Simulation summary

With LDA + Landauer transport, we obtain for the nickel-containing Σ = 3 (111)[1-10] symmetrical tilt (coherent twin) boundary in face-centred cubic Rh (substitutional solute on the Rh site, 1.33 atoms nm⁻²) (remark: the same calculation in r2SCAN missed its lab check on pure metals' clean boundaries; what a magnetic solute adds depends strongly on the functional; the functionals differ on the solute's moment; may not be converged; its magnetic state is unsure) a spin-up channel area-specific resistance of 0.217 fΩ m² and an AR_↓ of 0.217 fΩ m².